First-principles data

Formula  Symmetry  Functional  Net magnetic moment [μB/atom]
andrémeyerite (Fe2BaSi2O7)  -  r2SCAN+U  0.00
K2LiNiBr6  R-3m  r2SCAN+U+rVV10  0.01